{"formula": "K2YBiS4", "sg": "P2/m", "xc": "HSE", "minimum first-shell distance around Y [Å]": 2.766, "d_max from Y to its first coordination shell [Å]": 2.773}
{"formula": "La2YFe3Si6", "sg": "C2/m, no. 12", "xc": "r²SCAN", "minimum first-shell distance around Y [Å]": 3.043, "d_max from Y to its first coordination shell [Å]": 3.476}
{"formula": "B-type yttria", "xc": "r²SCAN", "minimum first-shell distance around Y [Å]": 2.186, "d_max from Y to its first coordination shell [Å]": 2.710}
{"formula": "Y3Zn2CdIn6", "sg": "C2/m, no. 12", "xc": "r²SCAN", "minimum first-shell distance around Y [Å]": 3.149, "d_max from Y to its first coordination shell [Å]": 3.224}